Ga$_2$GeTe (I$\bar{4}$2d); HSE06 with independent particles, at long wavelengths; long-wave birefringence by independent particles on HSE06's bands 0.019; long-wave refractive index by independent particles on HSE06's bands 3.38
AlIn$_3$Sc$_4$ (P4/mmm), wavelength: 1064, thickness: 10; r2SCAN meta-GGA; least plasma energy over polarisations 3.10 eV; ratio of the second-greatest to the greatest of the three principal plasma energies 1; reflectance at 1064 nm 60 %; plasmonic quality −ε1/ε2 at 1064 nm 0.23; lightness L* 75; redness a* -1
ZnBaO$_2$ (P3$_1$21); r2SCAN, of the electrons alone, at long wavelengths; birefringence 0.012; refractive index 1.971
MgZnS2 (Pna21), start: r²SCAN, carriers: holes; G₀W₀@r2SCAN, with spin-orbit coupling where it matters, averaged at 300 K, over all directions; mean hole mass by G0W0 1.64 mₑ
InSe$_2$ (P2$_1$/c); strained cells' stresses (r2SCAN+rVV10); longitudinal modulus, as AMSET was given it 53 GPa
Ta$_3$B$_4$ (Immm); r2SCAN meta-GGA; formation energy -0.8 eV per atom
InKSe$_2$ (I$\bar{4}$2d); r2SCAN meta-GGA; density 3.95 g/cm³; energy above competing phases 36 meV/atom; cohesive energy 3.16 eV/atom
Ba3Al2Sb4 (Pnma), gap: own, wavelength: 589, thickness: 500; r2SCAN meta-GGA; computed height of the onset of absorption above the band gap 0.29 eV; computed Kane energy of the transition across the least direct gap 0.00 eV; refractive index at 589 nm 4.05; birefringence at 589 nm 0.381
Ca3Pd2Zn9 (Immm), (010) surface; r2SCAN meta-GGA; surface energy 0.9 J/m²
V$_2$ZrCaO$_8$ (I$\bar{4}$m2); r2SCAN, of the electrons alone, at long wavelengths; birefringence 0.224; refractive index 2.096
Cu5Au4Al (P-1), (02-1) surface; r2SCAN meta-GGA; work function 4.9 eV
ZnSr$_3$O$_4$ (R$\bar{3}$c); r2SCAN meta-GGA; density 5.21 g/cm³; energy above competing phases 61 meV/atom; cohesive energy 4.87 eV/atom